Simulation summary

| formula | space group | system | functional | remark | result | measured |
|---|---|---|---|---|---|---|
| Sn2PbGe5Te2Se6 | Cm | - | r²SCAN+rVV10 | doubtful: it includes the strain energy of another functional's geometry | E_mix (ref. SnGe3TeSe3 and SnPb3TeSe3, both Pm) 22.55 meV atom⁻¹ | - |
| (110)-oriented CoNiAl2 surface | P4/mmm | thickness t = 8.2 Å | GGA-PBE | - | work function Φ 4.80 eV | - |
| BaSr2Ti2SnO9 | P3m1 | - | GGA-PBE | doubtful | orientationally averaged effective hole mass (harmonic average) 1.152 m0 | - |
| SiC3 | R3m | - | MEAM (force field) | - | mean atomic volume 7.2 A^3/atom | - |
| scheelite-type strontium molybdate | I41/a | W_{Mo} defect, 1 of 4 replaced | GGA-PBE | - | a 5.477 Å; c-axis length 12.18 Å; mean distance between the dopant and its 4 nearest neighbours 1.806 Å; relative change in volume per atom 0.162 % | - |
| (11-20)-oriented YAlN2 surface | R3m | thickness t = 6.8 Å | GGA-PBEsol | doubtful: it includes the strain energy of another functional's geometry | surface formation energy 0.95 J/m² | - |
| divanadium nitride (V2N) | I41/amd | - | GGA-PBEsol | - | a 3.969 Å; c-axis length 7.954 Å; mass density 6.142 g/cm³; mean NN distance 1.930 Å; smallest interatomic separation 1.930 Å | V2N (P-31m): density = 5.99 g/cm³ |
| (0001)-oriented ScInO3 surface | R-3 | thickness t = 14.3 Å | r²SCAN | - | surface formation energy 1.37 J/m² | - |
| CsO | Immm | (010) surface, 12.7 Å film | GGA-PBEsol | - | surface formation energy 0.18 J/m² | - |
| cobalt monogermanide (CoGe) | Pm-3m | (110)-oriented surface, thickness t = 8.2 Å | GGA-PBEsol | - | mean NN distance 2.410 Å; slab thickness between the outermost nuclei 6.384 Å; smallest interatomic separation 2.334 Å | - |
| GeSi2N4 | I-42d | Al_{Ge} defect, 1 of 4 replaced | r²SCAN | - | M_tot per cell 1 Bohr magnetons; maximum site-projected spin moment 0.065 Bohr magnetons | - |
| (11-20)-oriented Cd2SeTe surface | P3m1 | thickness t = 4.4 Å | LDA | - | surface formation energy 0.31 J/m² | - |
| (010)-oriented TaNb3Ru4 surface | Cmmm | thickness t = 11.9 Å | r²SCAN | - | density of states within about 0.2 eV of the Fermi energy 0.791 states/eV per atom | - |
| (001)-oriented NiNbO4 surface | P2/c | thickness t = 9.9 Å | HSE | doubtful: this k-mesh is coarse for a metal | CBM depth below vacuum 6.68 eV | - |
| tritin tetroxide (Sn3O4) | P42/mbc | - | optB86b-vdW | - | orientationally averaged effective hole mass (harmonic average) 1.065 m0 | - |
| rubidium hexafluorostannate (Rb2SnF6) | P-3m1 | (10-10)-oriented surface, thickness t = 21.4 Å | GGA-PBEsol | doubtful: it includes the strain energy of another functional's geometry | surface formation energy 0.17 J/m² | - |